{"compound": "Si–N bond cleavage in Si(NH2)F2-NHSiH3 (silicon nitride cluster model) via acid hydrolysis with aqueous H3O⁺", "system": "plus 3 explicit H2O, etchant conc. 1 M, proceeding associatively", "method": "LC-ωPBE-D3(BJ)/SMD//B3LYP-D4", "remark": "this method missed its lab check; probably overstates the barrier, as another protonated group would leave first; ωB97M-V's Si-N barriers are far below those from measured etch rates", "largest free energy barrier at 25 °C measured from the reactants or any preceding minimum [kJ/mol]": 47.8, "base-10 logarithm of the per-bond Eyring rate in s⁻¹ at 25 °C and an etchant concentration of 1 mol L⁻¹": 4.4}
{"compound": "F⁻-induced Si–O scission of Si(NH2)2(OH)-OSiH3 (SiON cluster model) in water", "system": "plus 3 explicit H2O, etchant conc. 1 M, proceeding associatively", "method": "ωB97M-V/C-PCM//B3LYP-D4", "remark": "this method missed its lab check", "largest free energy barrier at 25 °C measured from the reactants or any preceding minimum [kJ/mol]": 65.3, "base-10 logarithm of the per-bond Eyring rate in s⁻¹ at 25 °C and an etchant concentration of 1 mol L⁻¹": 1.4}
{"compound": "Ge–Ge bond scission by aqueous HF2⁻ in Ge(SiH3)2(OH)-GeH3 (SiGe cluster model)", "system": "explicit solvation by 3 extra waters, 1 molar etchant, direct channel, not via an adduct", "method": "r²SCAN-D4/SMD//B3LYP-D4", "remark": "this method missed its lab check; ωB97M-V's barriers for Ge and SiGe are far above those from measured etch rates", "largest free energy barrier at 25 °C measured from the reactants or any preceding minimum [kJ/mol]": 126.7, "base-10 logarithm of the per-bond Eyring rate in s⁻¹ at 25 °C and an etchant concentration of 1 mol L⁻¹": -9.4}
{"compound": "silicon–carbon bond rupture by HF together with a second HF in water for the Si(OSiH3)3–CH3 cluster representing a low-k organosilicate", "system": "reactants plus 3 explicit H2O, preformed etchant complex conc. 1 M, associative mechanism", "method": "r²SCAN-D4/SMD//B3LYP-D4", "remark": "this method missed its lab check", "largest free energy barrier at 25 °C measured from the reactants or any preceding minimum [kJ/mol]": 159.0, "log₁₀(k_TST/s⁻¹) per bond (25 °C, [preassociated etchant] = 1 M)": -15.1}
{"compound": "aqueous oxidation of the Si-Si bond of Si(OH)3-SiH3 (a cluster model of silicon) by H2O2 with F⁻", "system": "stepwise oxidation mechanism, with 3 additional explicit waters, etchant as a preformed complex at 1 M", "method": "ωB97M-V/C-PCM//B3LYP-D4", "remark": "this method missed its lab check", "largest free energy barrier at 25 °C measured from the reactants or any preceding minimum [kJ/mol]": 70.9, "log₁₀(k_TST/s⁻¹) per bond (25 °C, [preassociated etchant] = 1 M)": 0.4}
{"compound": "water-induced Si–C bond scission in aqueous Si(NH2)3-CH2SiH3 (a molecular model of SiCN)", "system": "+3 explicit H2O, pure H2O, associative", "method": "LC-ωPBE-D3(BJ)/SMD//B3LYP-D4", "remark": "this method missed its lab check; probably overstates the barrier, as another protonated group would leave first", "Δ‡G at 25 °C (greatest increase from the reactants or any preceding local minimum, counting those off the path) [kJ/mol]": 144.0, "log10 of the per-bond transition state theory rate in s⁻¹ at 25 °C in pure H2O": -12.4}
{"compound": "Si-N cleavage reaction in silicon nitride wet etching by aqueous OH⁻ (model cluster Si(NHSiH3)2(OH)-NHSiH3)", "system": "1 M etchant, 3 more waters treated explicitly, associative channel, distinct from the lowest-lying path found", "method": "LC-ωPBE-D3(BJ)/SMD//B3LYP-D4", "remark": "this method missed its lab check; ωB97M-V's Si-N barriers are far below those from measured etch rates", "largest free energy barrier at 25 °C measured from the reactants or any preceding minimum [kJ/mol]": 64.1}
{"compound": "aqueous cleavage of the Si-O bond of Si(OSiH3)(OH)2-OSiH3 (a cluster model of SiO2) by water (helped by acetic acid)", "system": "plus 3 explicit H2O, etchant conc. 1 M, proceeding associatively", "method": "ωB97M-V/SMD//B3LYP-D4", "remark": "this method missed its lab check", "largest free energy barrier at 25 °C measured from the reactants or any preceding minimum [kJ/mol]": 79.7, "base-10 logarithm of the per-bond Eyring rate in s⁻¹ at 25 °C and an etchant concentration of 1 mol L⁻¹": -1.2, "base-10 logarithm of the second-order rate constant per bond in L/(mol·s) from the Eyring equation at 25 °C and infinite dilution": -1.2}
{"compound": "aqueous cleavage of the Si-H bond of Si(OSiH3)3-H (a cluster model of silicon's native oxide) by water (helped by NH3)", "system": "plus 3 explicit H2O, etchant conc. 1 M, proceeding associatively", "method": "LC-ωPBE-D3(BJ)/SMD//B3LYP-D4", "remark": "this method missed its lab check", "largest free energy barrier at 25 °C measured from the reactants or any preceding minimum [kJ/mol]": 82.2, "base-10 logarithm of the per-bond Eyring rate in s⁻¹ at 25 °C and an etchant concentration of 1 mol L⁻¹": -1.6}
{"compound": "the aqueous cleavage of the Si-N bond of Si(OH)3-NHSiF3 (a cluster model of silicon nitride) by OH⁻", "system": "3 further explicit waters, etchant at 1 mol/L, associative path", "method": "LC-ωPBE-D3(BJ)/SMD//B3LYP-D4", "remark": "this method missed its lab check; a lower path may exist; ωB97M-V's Si-N barriers are far below those from measured etch rates", "largest free energy barrier at 25 °C measured from the reactants or any preceding minimum [kJ/mol]": 83.9, "base-10 logarithm of the per-bond Eyring rate in s⁻¹ at 25 °C and an etchant concentration of 1 mol L⁻¹": -1.9}
{"compound": "aqueous Si-O scission with OH⁻ as the etching species (Si(OH)3-OSiF3 cluster for SiO2)", "system": "plus 3 explicit H2O, etchant conc. 1 M, proceeding associatively", "method": "LC-ωPBE-D3(BJ)/SMD//B3LYP-D4", "remark": "this method missed its lab check", "largest free energy barrier at 25 °C measured from the reactants or any preceding minimum [kJ/mol]": 54.3, "base-10 logarithm of the per-bond Eyring rate in s⁻¹ at 25 °C and an etchant concentration of 1 mol L⁻¹": 3.3}
{"compound": "Si–Si bond cleavage by aqueous HF2⁻ at the (111)-like SiH-Si corner site of the H-terminated Si10 cage cluster", "system": "plus 3 explicit H2O, etchant conc. 1 M, proceeding associatively", "method": "ωB97M-V/C-PCM//B3LYP-D4", "remark": "this method missed its lab check; a lower path may exist", "largest free energy barrier at 25 °C measured from the reactants or any preceding minimum [kJ/mol]": 118.5, "base-10 logarithm of the per-bond Eyring rate in s⁻¹ at 25 °C and an etchant concentration of 1 mol L⁻¹": -8.0}
{"compound": "Si-N cleavage reaction in silicon nitride wet etching by aqueous HF2⁻ (model cluster SiF3-NHSiH3)", "system": "1 M etchant, 3 more waters treated explicitly, associative channel, distinct from the lowest-lying path found", "method": "PBE0-D3(BJ)/SMD//B3LYP-D4", "remark": "this method missed its lab check; the vibrations don't confirm a saddle; ωB97M-V's Si-N barriers are far below those from measured etch rates", "largest free energy barrier at 25 °C measured from the reactants or any preceding minimum [kJ/mol]": 28.8}
{"compound": "breaking of the Si-N bond in a cluster model of SiCN, Si(NH2)3-N(CH3)SiH3, on reaction with HF in the aqueous phase", "system": "plus 3 explicit H2O, etchant conc. 1 M, proceeding associatively", "method": "PBE0-D3(BJ)/SMD//B3LYP-D4", "remark": "this method missed its lab check; probably overstates the barrier, as another protonated group would leave first; ωB97M-V's Si-N barriers are far below those from measured etch rates", "largest free energy barrier at 25 °C measured from the reactants or any preceding minimum [kJ/mol]": 43.3, "base-10 logarithm of the per-bond Eyring rate in s⁻¹ at 25 °C and an etchant concentration of 1 mol L⁻¹": 5.2}
{"compound": "breaking of the Si-O bond in a cluster model of SiO2, Si(OSiH3)(OH)2-OSiH3, on reaction with HF in the aqueous phase", "system": "plus 6 explicit H2O, etchant conc. 1 M, proceeding associatively", "method": "ωB97M-V/SMD//B3LYP-D4", "remark": "this method missed its lab check", "largest free energy barrier at 25 °C measured from the reactants or any preceding minimum [kJ/mol]": 59.3, "base-10 logarithm of the per-bond Eyring rate in s⁻¹ at 25 °C and an etchant concentration of 1 mol L⁻¹": 2.4, "base-10 logarithm of the second-order rate constant per bond in L/(mol·s) from the Eyring equation at 25 °C and infinite dilution": 2.4}
{"compound": "aqueous-phase H2SO4 attack cleaving the B–O linkage of a B(OH)2-OSi(OH)3 cluster representing borosilicate glass", "system": "3 additional explicit water molecules, 1 M preassociated etchant, alternative associative pathway, not the lowest path found", "method": "LC-ωPBE-D3(BJ)/SMD//B3LYP-D4", "remark": "this method missed its lab check", "largest free energy barrier at 25 °C measured from the reactants or any preceding minimum [kJ/mol]": 65.2}
{"compound": "Si-Si bond cleavage in SiH(SiH3)(OH)-SiH3 (a cluster model of silicon) by HF in aqueous solution", "system": "1 M etchant, 3 more waters treated explicitly, associative channel, distinct from the lowest-lying path found", "method": "LC-ωPBE-D3(BJ)/SMD//B3LYP-D4", "remark": "this method missed its lab check", "largest free energy barrier at 25 °C measured from the reactants or any preceding minimum [kJ/mol]": 104.4}
{"compound": "the aqueous oxidation of the Ge-Si bond of GeH(GeH3)(SiH3)-SiH3 (a cluster model of SiGe) by HO2⁻", "system": "3 further explicit waters, etchant at 1 mol/L, multistep oxidation", "method": "LC-ωPBE-D3(BJ)/SMD//B3LYP-D4", "remark": "this method missed its lab check; ωB97M-V's barriers for Ge and SiGe are far above those from measured etch rates", "largest free energy barrier at 25 °C measured from the reactants or any preceding minimum [kJ/mol]": 86.6, "base-10 logarithm of the per-bond Eyring rate in s⁻¹ at 25 °C and an etchant concentration of 1 mol L⁻¹": -2.4}
{"compound": "oxidative attack of aqueous H2O2, accompanied by the H3O⁺ ion, on the Ga–As bond of the Ga(OH)2(H2O)-AsH2 cluster representing GaAs", "system": "3 further explicit waters, etchant at 1 mol/L, its parts already together, an alternative to the lowest path found, one-step oxidation", "method": "r²SCAN-D4/SMD//B3LYP-D4", "remark": "this method missed its lab check; a closed shell was kept, though an open one is lower; the metal has fewer neighbors than in many solids, so may react far more easily than its film; the metal may hold too few waters; ωB97M-V's barriers on metals are below measured ones", "largest free energy barrier at 25 °C measured from the reactants or any preceding minimum [kJ/mol]": 48.7}
{"compound": "aqueous cleavage of the Ge-Ge bond of Ge(OGeH3)3-GeH3 (a cluster model of germanium under its native oxide) by OH⁻", "system": "plus 3 explicit H2O, etchant conc. 1 M, proceeding associatively", "method": "ωB97M-V/SMD//B3LYP-D4", "remark": "this method missed its lab check; ωB97M-V's barriers for Ge and SiGe are far above those from measured etch rates", "largest free energy barrier at 25 °C measured from the reactants or any preceding minimum [kJ/mol]": 75.0, "base-10 logarithm of the per-bond Eyring rate in s⁻¹ at 25 °C and an etchant concentration of 1 mol L⁻¹": -0.3, "base-10 logarithm of the second-order rate constant per bond in L/(mol·s) from the Eyring equation at 25 °C and infinite dilution": -0.3}
{"compound": "reaction of the F⁻ anion with Si(GeH3)2F–GeH3 (model compound for SiGe) that cleaves the Si–Ge linkage in water", "system": "plus 3 explicit H2O, etchant conc. 1 M, proceeding associatively", "method": "ωB97M-V/SMD//B3LYP-D4", "remark": "this method missed its lab check; ωB97M-V's barriers for Ge and SiGe are far above those from measured etch rates", "largest free energy barrier at 25 °C measured from the reactants or any preceding minimum [kJ/mol]": 51.6, "base-10 logarithm of the per-bond Eyring rate in s⁻¹ at 25 °C and an etchant concentration of 1 mol L⁻¹": 3.8, "base-10 logarithm of the second-order rate constant per bond in L/(mol·s) from the Eyring equation at 25 °C and infinite dilution": 3.8}
{"compound": "aqueous cleavage of the Si-N bond of Si(NH2)2(OH)-NHSiH3 (a cluster model of silicon nitride) by water (helped by acetic acid)", "system": "1 M etchant, 3 more waters treated explicitly, associative channel, distinct from the lowest-lying path found", "method": "r²SCAN-D4/SMD//B3LYP-D4", "remark": "this method missed its lab check; ωB97M-V's Si-N barriers are far below those from measured etch rates", "largest free energy barrier at 25 °C measured from the reactants or any preceding minimum [kJ/mol]": 56.9}
{"compound": "Si–H bond cleavage in Si(SiH3)2F-H (Si cluster model) by H2O in aqueous solution", "system": "+3 explicit H2O, pure H2O, associative", "method": "ωB97M-V/C-PCM//B3LYP-D4", "remark": "this method missed its lab check", "largest free energy barrier at 25 °C measured from the reactants or any preceding minimum [kJ/mol]": 82.2, "log10 of the per-bond transition state theory rate in s⁻¹ at 25 °C in pure H2O": -1.6}
{"compound": "the aqueous cleavage of the Si-Si bond of SiH(SiH3)2-SiH3 (a cluster model of silicon) by F⁻ with NH4⁺", "system": "3 further explicit waters, etchant at 1 mol/L, its parts already together, an alternative to the lowest path found, associative path", "method": "ωB97M-V/SMD//B3LYP-D4", "remark": "this method missed its lab check; rough, as a constrained structure stands in for a saddle", "largest free energy barrier at 25 °C measured from the reactants or any preceding minimum [kJ/mol]": 120.3}
{"compound": "Si-N bond breaking by H2O (aqueous, Si3N4 cluster model Si(OH)3-NH2)", "system": "+6 explicit H2O, pure H2O, associative", "method": "r²SCAN-D4/SMD//B3LYP-D4", "remark": "this method missed its lab check; ωB97M-V's Si-N barriers are far below those from measured etch rates", "largest free energy barrier at 25 °C measured from the reactants or any preceding minimum [kJ/mol]": 32.0, "log10 of the per-bond transition state theory rate in s⁻¹ at 25 °C in pure H2O": 7.2}
{"compound": "Si–H oxidation reaction of SiHF2-H with the HO2⁻ ion in aqueous solution", "system": "with 3 more explicit water molecules and 1 mol dm⁻³ etchant, oxidation in more than one step, not the most favourable route found", "method": "ωB97M-V/SMD//B3LYP-D4", "remark": "this method missed its lab check; rough, as a constrained structure stands in for a saddle; probably too high, as this functional overestimates saddles with a long O-O bond", "largest free energy barrier at 25 °C measured from the reactants or any preceding minimum [kJ/mol]": 82.2}
{"compound": "the aqueous cleavage of the Si-O bond of Si(CH3)2(CH2OC(O)(C(CH3)(=CH2)))-OCH2CH3 by acid hydrolysis with H3O⁺", "system": "3 further explicit waters, etchant at 1 mol/L, associative path", "method": "LC-ωPBE-D3(BJ)/SMD//B3LYP-D4", "remark": "this method missed its lab check", "largest free energy barrier at 25 °C measured from the reactants or any preceding minimum [kJ/mol]": 69.2, "base-10 logarithm of the per-bond Eyring rate in s⁻¹ at 25 °C and an etchant concentration of 1 mol L⁻¹": 0.7}
{"compound": "aqueous cleavage of the Hf-O bond of Hf(OH)3-OAl(OH)2(H2O) (a cluster model of doped or mixed HfO2) by HF", "system": "extra explicit waters: 3, etchant: 1 M, path: new group binds to the metal first", "method": "LC-ωPBE-D3(BJ)/SMD//B3LYP-D4", "remark": "this method missed its lab check; the metal has fewer neighbors than in many solids, so may react far more easily than its film; the metal may hold too few waters; ωB97M-V's barriers on metals are below measured ones; forms with a further bridge, which can be much lower, were left out", "largest free energy barrier at 25 °C measured from the reactants or any preceding minimum [kJ/mol]": 54.3, "base-10 logarithm of the per-bond Eyring rate in s⁻¹ at 25 °C and an etchant concentration of 1 mol L⁻¹": 3.3}
{"compound": "the aqueous cleavage of the Si-Si bond of SiH2(SiH3)-SiH3 (a cluster model of silicon) by OH⁻", "system": "3 further explicit waters, etchant at 1 mol/L, associative path", "method": "ωB97M-V/C-PCM//B3LYP-D4", "remark": "this method missed its lab check", "largest free energy barrier at 25 °C measured from the reactants or any preceding minimum [kJ/mol]": 46.0, "base-10 logarithm of the per-bond Eyring rate in s⁻¹ at 25 °C and an etchant concentration of 1 mol L⁻¹": 4.7}
{"compound": "the aqueous cleavage of the Si-N bond of Si(NH2)(OH)2-NHSiH3 (a cluster model of silicon nitride) by HF with H3O⁺", "system": "3 further explicit waters, etchant at 1 mol/L, its parts already together, associative path", "method": "ωB97M-V/C-PCM//B3LYP-D4", "remark": "this method missed its lab check; probably overstates the barrier, as another protonated group would leave first; rough, as its top isn't a saddle; ωB97M-V's Si-N barriers are far below those from measured etch rates", "largest free energy barrier at 25 °C measured from the reactants or any preceding minimum [kJ/mol]": 20.9, "log₁₀(k_TST/s⁻¹) per bond (25 °C, [preassociated etchant] = 1 M)": 9.1}
{"compound": "the aqueous cleavage of the Si-N bond of Si(NH2)2F-NHSiH3 (a cluster model of silicon nitride) by H2SO4", "system": "3 further explicit waters, etchant at 1 mol/L, its parts already together, a second alternative to the lowest path found, associative path", "method": "r²SCAN-D4/SMD//B3LYP-D4", "remark": "this method missed its lab check; the vibrations don't confirm a saddle; ωB97M-V's Si-N barriers are far below those from measured etch rates", "largest free energy barrier at 25 °C measured from the reactants or any preceding minimum [kJ/mol]": 33.9}
{"compound": "breaking of the Si-O bond in a cluster model of SiO2, Si(OH)3-OSi(OH)3, on reaction with H3PO4 in the aqueous phase", "system": "3 additional explicit water molecules, 1 M etchant, associative mechanism, second alternative to the lowest pathway found", "method": "LC-ωPBE-D3(BJ)/SMD//B3LYP-D4", "remark": "this method missed its lab check", "largest free energy barrier at 25 °C measured from the reactants or any preceding minimum [kJ/mol]": 73.6}